Calculated properties

With r2SCAN+rVV10, we obtain for an O atom (in C4H10AlO; bonded to C and Al) of reacted AlMe2(OiPr) (split into C4H10AlClO (with Cl from the slab, with no bond to the surface) and CH3 (on Si)) on Si(111), with one Cl on each top Si atom (coverage 0.87 per nm²) (remark: other products may be lower) an O–C bond length of 1.42 Å, an O–Al bond length of 1.67 Å and a height along the surface normal, measured from the adsorbate-free slab's topmost heavy atom of 2.9 Å.

Calculations on gaseous CoF2(NH2) (name: amidodifluorocobalt) with binary-encounter-Bethe (BEB) theory on G0W0 levels//ωB97X-D3(BJ) (remark: not checked against measurements) yield a total cross section for ionization by electron impact at 100 eV of 8.32 Å², a total cross section for ionization by electron impact at 200 eV of 7.68 Å², a total cross section for ionization by electron impact at 500 eV of 5.19 Å² and a total cross section for ionization by electron impact at 1000 eV of 3.34 Å².

With HSE06 + one-dimensional multiphonon theory, we obtain for interstitial O in hexagonal La2O3 (P-3m1) (net spin 1 μB at charge +1 and 0 μB at charge 0) (remark: one charge is never the lowest (negative U); the host also self-traps holes; from an extrapolated curve; other routes probably dominate; such values missed their lab check badly, and real capture can be far faster) a σ_p(T = 300 K) for direct multiphonon capture of a hole at a defect of charge 0 of 3.4e-19 cm², a σ_p(T = 150 K) for direct multiphonon capture of a hole at a defect of charge 0 of 1.1e-19 cm², a σ_p(T = 450 K) for direct multiphonon capture of a hole at a defect of charge 0 of 5.4e-19 cm², a nonradiative hole capture coefficient at 300 K, direct multiphonon emission, for a centre initially in charge state 0 of 2.6e-12 cm³/s and an E_a of the hole-capture cross-section σ_p(T) around 300 K (initial charge state q = 0) of 0.04 eV.

Calculations on the reaction O-Zr(NMe2)2(OH)* + H2O → O-Zr(NMe2)(OH)2* + HNMe2 (co-reactant's ligand exchange; following O-H* + Zr(NMe2)4 → O-Zr(NMe2)3* + HNMe2 and then O-Zr(NMe2)3* + H2O → O-Zr(NMe2)2(OH)* + HNMe2; the grafted Zr is bonded to one O and one OH of the surface) on α-cristobalite SiO2(101) with a single-silanol density of 4.9 nm⁻² (periodic cell with a 1.63 nm² cross section) with r2SCAN+rVV10 yield an E_HOMO − E_vac of the slab before the reaction step of -5.35 eV, a vacuum-referenced LUMO level of the slab prior to the reaction of -1.40 eV and a Δμ_z per cell at the TS relative to the surface before reaction (z along the outward normal) of -0.07 e Å.